crystal	symmetry	case	functional	result
C54 titanium disilicide	-	under 3 GPa pressure	WC	density of states within about 0.2 eV of the Fermi level 0.358 states/eV per atom
C1 Ge1 Nb1 Sn1	Pmm2	under 4.5 GPa pressure	MS2	density of states within about 0.2 eV of the Fermi level 0.468 states/eV per atom; mean Fermi velocity 4.708 10⁵ m/s